Formula & System & Theory & Remark & Result \\
\hline
GaMe adsorbed on bare Cu(111) & coverage 1.14 per nm², intact & rev-vdW-DF2 & the same calculation in r2SCAN+rVV10 missed its lab check & adsorption energy E$_{ads}$ (negative = exothermic) -2.31 eV \\
α-quartz SiO$_2$(0001) (9.7 geminal silanols per nm²) with adsorbed CHF$_3$ & coverage 0.70 per nm², intact & HSE06-D3//r²SCAN+rVV10 & the same calculation in r2SCAN+rVV10 missed its lab check & adsorption energy E$_{ads}$ (negative = exothermic) -0.19 eV \\
Al(CH$_3$CH(CH$_2$)CH$_3$)F$_2$* on Al-terminated Al$_3$Ti(110) & - & r²SCAN+rVV10//rev-vdW-DF2 & the same calculation in rev-vdW-DF2 missed its lab check & E$_{ads}$ (negative if bound) -2.22 eV; formation energy relative to Al(s), CH$_4$(g), HF(g) and H$_2$(g) -2.06 eV \\
AlMe3 adsorbed on fluorinated bixbyite Y2O3(111), with 9.3 F per nm² & coverage 0.52 per nm², intact & r²SCAN+rVV10 & not checked against measurements; one of several forms of this termination; counts from the monomer, though the vapour can be largely dimers & adsorption energy E$_{ads}$ (negative = exothermic) -2.20 eV \\
F* on Si-terminated IrSi(011) (lattice axes b < a < c) & - & optB88-vdW//rev-vdW-DF2 & the same calculation in rev-vdW-DF2 missed its lab check & E$_{ads}$ (negative if bound) -5.48 eV; E$_{form}$ using HF gas and H$_2$ gas as references -1.69 eV \\
pyrrole adsorbed on fluorinated monoclinic HfO2(-111), with 18.3 F per nm² & coverage 0.76 per nm², intact & RPBE-D3//r²SCAN+rVV10 & not checked against measurements; the surface is metastable, as it has a lower form; a bond of the surface opens & adsorption energy E$_{ads}$ (negative = exothermic) -0.54 eV \\
atomic F adsorbed on Mo(110), with half a layer of O in threefold hollows (2×1) & coverage 0.89 per nm² & RPA@PBEsol//r²SCAN+rVV10 & not checked against measurements & adsorption energy E$_{ads}$ (negative = exothermic) -4.13 eV \\
cyclo[CH2CH2CH2CH2CHCH] adsorbed on Si-terminated C54-TiSi2(111) & - & RPBE//rev-vdW-DF2 & the same calculation in rev-vdW-DF2 missed its lab check & E$_{ads}$ (negative if bound) 0.23 eV; E$_{form}$ using CH$_4$ gas and H$_2$ gas as references 6.25 eV \\
AlEt3 adsorbed on hydroxylated hexagonal La2O3(0001), with 10.0 OH per nm² & coverage 0.83 per nm², intact & ωB97M-V//r²SCAN+rVV10 & not checked against measurements; one of several forms of this termination; counts from the monomer, though the vapour can be largely dimers; the surface is metastable, as it has a lower form & adsorption energy E$_{ads}$ (negative = exothermic) -2.45 eV \\
H$_2$ adsorbate on a clean InP(110) substrate & coverage 0.68 per nm², intact & RPBE-D3//r²SCAN+rVV10 & the same calculation in r2SCAN+rVV10 missed its lab check & adsorption energy E$_{ads}$ (negative = exothermic) -0.07 eV \\
BCl3 adsorbed on Si(100)-(2×1), with one Cl on each dimer atom & coverage 0.85 per nm², intact & ωB97M-V//r²SCAN+rVV10 & not checked against measurements & adsorption energy E$_{ads}$ (negative = exothermic) -0.29 eV \\
B$_2$H$_6$ on a Si$_{0.5}$Ge$_{0.5}$(100) slab with Si-bound OH and Ge-bound H on each dimer, on alternating sides of the row & coverage 0.82 per nm², intact & r²SCAN+rVV10 & not checked against measurements; one random arrangement of the alloy & adsorption energy E$_{ads}$ (negative = exothermic) -0.29 eV \\
SiCl$_3$N(CH$_3$)$_2$ adsorbed on the (110) facet of Mo$_5$Si$_3$ with Si as the terminating layer & - & RPBE//rev-vdW-DF2 & the same calculation in rev-vdW-DF2 missed its lab check & E$_{ads}$ (negative if bound) 0.32 eV; E$_f$ vs. CH$_4$(g), NH$_3$(g), SiH$_4$(g), HCl(g) and H$_2$(g) 0.13 eV \\
HI adsorbate on Si-terminated TaSi$_2$(10-12) bearing 6.5 I atoms nm⁻² & 1.53 nm² cell & rev-vdW-DF2 & this method missed its lab check on clean surfaces; the surface itself rearranges; an adsorbed state may be short-lived; the search may have missed a lower arrangement of the layer & E$_{ads}$ (negative if bound) -0.29 eV; weakening of adsorption relative to the clean surface (positive if weaker) 0.05 eV \\
octafluorocyclobutane adsorbed on bare NiSi(010), in the setting Pnma, whose b is the shortest axis & coverage 0.89 per nm², intact & vdW-DF2 & not checked against measurements; the thin slab distorts; the surface is metastable, as it has a lower form; at best metastable, as a reacted form is lower in r2SCAN+rVV10 & adsorption energy E$_{ads}$ (negative = exothermic) -0.31 eV \\
O$_2$ adsorbed on Rh(211) with an O precoverage of 16.9 nm⁻² & 1.07 nm² cell & optB88-vdW//rev-vdW-DF2 & the same calculation in rev-vdW-DF2 missed its lab check on clean surfaces; the surface itself rearranges; the layer rearranges into a higher form than its reference, and a lower one may exist; the layer has a lower arrangement that the search missed; may include a further rebuilding of the surface; the layer is metastable & E$_{ads}$ (negative if bound) -1.87 eV \\
N(CH3)3 adsorbed on Pt(111) & - & optB88-vdW//rev-vdW-DF2 & the same calculation in rev-vdW-DF2 missed its lab check & E$_{ads}$ (negative if bound) -1.48 eV; energy of formation from CH$_4$(g), NH$_3$(g) and H$_2$(g) 1.14 eV \\
adsorbed F$_2$ on β-Si$_3$N$_4$(0001) terminated with 6.0 F plus 6.0 NH per nm² & coverage 0.67 per nm², intact & ωB97M-V//r²SCAN+rVV10 & not checked against measurements; at best metastable, as a reacted form is lower in r2SCAN+rVV10 & adsorption energy E$_{ads}$ (negative = exothermic) -0.15 eV \\
MoOCl$_4$(ads) on Si-terminated t-MoSi$_2$(112) (Mo precoverage = 19.4 nm⁻²) & 1.24 nm² cell & optB88-vdW//rev-vdW-DF2 & the same calculation in rev-vdW-DF2 missed its lab check on clean surfaces; the surface itself rearranges; the layer rearranges into a lower form than its reference; an adsorbed state may be short-lived; it may split as it lands & E$_{ads}$ (negative if bound) -7.69 eV \\
ZrCp(NMe2)3 adsorbed on bare Ir(111) & coverage 0.98 per nm², intact & vdW-DF2 & the same calculation in r2SCAN+rVV10 missed its lab check; at best metastable, as a reacted form is lower in r2SCAN+rVV10 & adsorption energy E$_{ads}$ (negative = exothermic) -1.34 eV \\
HfCl$_4$ adsorbed on fluorinated anatase TiO$_2$(101), with 5.2 terminal F and 5.2 bridging F per nm² & coverage 0.86 per nm², intact & HSE06-D3//r²SCAN+rVV10 & not checked against measurements & adsorption energy E$_{ads}$ (negative = exothermic) -0.68 eV \\
AlH$_2$I* on Al/Ni-terminated NiAl(110) & - & rev-vdW-DF2 & this method missed its lab check & E$_{ads}$ (negative if bound) -2.09 eV; reaction energy of formation from solid aluminum, gaseous HI and gaseous H$_2$ -2.14 eV \\
SiH2(NHtBu)2 adsorbed on fluorinated monoclinic ZrO2(-111), with 18.0 F per nm² & coverage 0.75 per nm², intact & r²SCAN+rVV10 & not checked against measurements; the surface is metastable, as it has a lower form; a bond of the surface opens & adsorption energy E$_{ads}$ (negative = exothermic) -1.10 eV \\
AlH3(N(CH3)3) adsorbed on Al/Sc-terminated Al3Sc(111) precovered with 16.4 Al per nm² & 1.16 nm² cell & RPBE//rev-vdW-DF2 & the same calculation in rev-vdW-DF2 missed its lab check on clean surfaces; the surface itself rearranges & E$_{ads}$ (negative if bound) -0.49 eV \\